Compound; Symmetry; System; Method; Surface energy σ [J/m²]
CsVCl6; C2/m; (010) surface, 17.2 Å film; PET-OMAD-S (machine-learned potential); 0.04
W3Mo2; Fmmm; (010) surface, 8.9 Å film; r2SCAN meta-GGA; 3.32